[r²SCAN+rVV10] CsNaHfF6 [P6_3mc]: εs = 5
[r²SCAN+rVV10] LaBrCl2 [P21/m]: εs = 9
[r2SCAN] Bi2GaReO8 [Pm]: εs = 18
[r2SCAN] strontium azide [Ccce]: εs = 6; vs experiment: Sr(N3)2 (Fddd): static permittivity = 8.3